## amorphous InGaZnO4 (cooled at 270 K/ps), O atom (bonded to 2 In and 1 Ga; 3.01 Å from the defect) at interstitial H (charge +1; as a hydroxyl; nearest metals Zn at 2.6 Å, Ga at 2.7 Å, In at 2.7 Å, Zn at 2.7 Å and Zn at 2.8 Å)
HSE06 on r2SCAN geometries results
remark: such values missed their lab check; a learned potential made the glass
¹⁷O quadrupole coupling C_Q (eQV_zz/h): 5.95 MHz